Computed values

Formula  System  Method  Remark  Result
ferroelectric orthorhombic hafnium(IV) oxide  strontium replacing hafnium neighboring a vacancy on the oxygen sublattice, charge +1, spin 1/2, on the O site with 3 Hf at a mean 2.10 Å, about C1 symmetry, nucleus: Hf with 8 O at 2.05 to 2.81 Å, 2.81 Å from the atom with the most spin  PBEsol on HSE06 geometries  this charge is never the stable one; the electron may be partly the host's own  net unpaired spin inside the atomic Voronoi polyhedron -0.006 electrons
α-cristobalite SiO2(101) with 4.9 single silanols per nm²  band of the O-H stretch of OH bonded to Hf and O (one mode per cell) at the reacting site after the step O-HfCl3* + H2O2 → O-HfCl2(OOH)* + HCl (earlier: HfCl4 binds at O-H and loses Cl as HCl), 1.6 nm² cell  HSE06-D3(BJ)  the product may have lower forms  mean length of the bonds involved in the stretch 0.969 angstrom